First-principles data

Within MACE-MPA-0 (machine-learned potential), an YNbSn(100) slab (No. 129) (10.4 Å film) is found to have an E_surf of 1.3 J/m^2.
Within DFT-HSE06, the (10-10) surface of Ni2AuCuSn4 (P-3m1) (10.5 Å film) (remark: doubtful: it includes the strain energy of another functional's geometry) is found to have an E_surf of 1.0 J/m^2.
Within r²SCAN+SOC, a W3RuIr2(110) slab (No. 123) (7.8 Å film) (remark: doubtful: it includes the strain energy of another functional's geometry) is found to have an E_surf of 3.6 J/m^2.
Within PET-OMAD-S (machine-learned potential), a Ru5Pt4(110) slab (No. 139) (11.5 Å film) is found to have an E_surf of 2.3 J/m^2.
an ordered RhIn0.2Al0.8(101) slab (No. 123) (8.7 Å film) was studied in r²SCAN+D3(BJ)-ATM, where its E_surf equals 2.7 J/m^2.
Within DFT-HSE06, an Au5Zn2Ga2(100) slab (No. 12) (13.8 Å film) (remark: doubtful: it includes the strain energy of another functional's geometry) is found to have an E_surf of 0.7 J/m^2.
a Bi2SO6(001) slab (No. 15) (15.6 Å film) was studied in MACE-MPA-0 (machine-learned potential), where its E_surf equals 0.4 J/m^2.
The (110) surface of HfCu2In (Fm-3m) (4.5 Å film) was studied in WC (remark: doubtful: it includes the strain energy of another functional's geometry), where its E_surf equals 1.7 J/m^2.
The (11-20) surface of TiTa2Ru4Al (R-3m) (6.5 Å film) was studied in DFT-r2SCAN, where its E_surf equals 2.7 J/m^2.
a La2Pt6Zn(0001) slab (No. 164) (12.1 Å film) was studied in PET-MAD-S 1.6 (machine-learned potential), where its E_surf equals 1.0 J/m^2.
an AuInTe2(100) slab (No. 4) (6.8 Å film) was studied in optB88-vdW (remark: doubtful: it includes the strain energy of another functional's geometry), where its E_surf equals 0.2 J/m^2.
Within DFT-PBEsol, a SrCuMnTe3(010) slab (No. 11) (4.1 Å film) is found to have an E_surf of 0.3 J/m^2.
a LaCrS3(010) slab (No. 62) (5.7 Å film) was studied in PET-OMat-S (machine-learned potential), where its E_surf equals 0.8 J/m^2.
Within DFT (LDA), a Nb5In(101) slab (No. 123) (9.6 Å film) (remark: doubtful: it includes the strain energy of another functional's geometry) is found to have an E_surf of 2.4 J/m^2.
a WPd3Cu2(110) slab (No. 123) (7.8 Å film) was studied in GAM (remark: doubtful: it includes the strain energy of another functional's geometry), where its E_surf equals 1.8 J/m^2.
The (100) surface of NaO3 (sodium ozonide) (No. 44) (9.3 Å film) was studied in HISS (remark: doubtful: it includes the strain energy of another functional's geometry), where its E_surf equals 0.2 J/m^2.
Within SG4, an ordered Mg0.25Zn0.75S(010) slab (No. 8) (9.6 Å film) (remark: doubtful: it includes the strain energy of another functional's geometry) is found to have an E_surf of 0.4 J/m^2.
Within DFT-PBEsol, a Co4Zn(110) slab (No. 87) (7.8 Å film) is found to have an E_surf of 2.9 J/m^2.
a Fr2TaOCl5(100) slab (No. 107) (3.5 Å film) was studied in DFT-HSE06, where its E_surf equals 0.1 J/m^2.
The (100) surface of Zr2MoGe2 (P4/mbm) (13.6 Å film) was studied in r²SCAN+SOC (remark: doubtful: it includes the strain energy of another functional's geometry), where its E_surf equals 2.4 J/m^2.
Within DFT-r2SCAN, a La2CoAg(010) slab (No. 11) (8.9 Å film) is found to have an E_surf of 0.6 J/m^2.
Within DFT-HSE06, the (010) surface of Fe2C (diiron carbide) (No. 57) (4.9 Å film) (remark: doubtful: it includes the strain energy of another functional's geometry) is found to have an E_surf of 2.4 J/m^2.
Within SevenNet-l3i5 (machine-learned potential), an AuAg3In(11-20) slab (No. 160) (10.4 Å film) is found to have an E_surf of 0.6 J/m^2.
Within vdW-DF, a BaLaNO(11-20) slab (No. 160) (9.4 Å film) (remark: doubtful: it includes the strain energy of another functional's geometry) is found to have an E_surf of 1.2 J/m^2.
Within HSE03, a GdMn2Si2(100) slab (No. 139) (5.8 Å film) (remark: doubtful: it includes the strain energy of another functional's geometry) is found to have an E_surf of 1.6 J/m^2.
Within DFT-r2SCAN, a Sc2GaSn3(001) slab (No. 141) (15.1 Å film) is found to have an E_surf of 0.9 J/m^2.
Within r²SCAN+SOC, the (110) surface of MoRu2Al (P4/mmm) (6.3 Å film) (remark: doubtful: it includes the strain energy of another functional's geometry) is found to have an E_surf of 2.7 J/m^2.
Within HSE12s, an ordered Rb0.5K0.5AgTe(11-20) slab (No. 164) (11.8 Å film) (remark: doubtful: it includes the strain energy of another functional's geometry) is found to have an E_surf of 0.3 J/m^2.
The (10-10) surface of PdFeTe2 (P-3m1) (10.3 Å film) was studied in DFT (LDA), where its E_surf equals 0.8 J/m^2.
Within EAM (force field), an Au2Cu(010) slab (No. 62) (4.0 Å film) is found to have an E_surf of 1.5 J/m^2.
a MgLa3Pt2AuIn2(110) slab (No. 38) (8.0 Å film) was studied in PET-OMAD-S (machine-learned potential), where its E_surf equals 1.1 J/m^2.
The (001) surface of GeO2 (germanium dioxide) (No. 12) (10.6 Å film) was studied in DFT-HSE06, where its E_surf equals 0.6 J/m^2.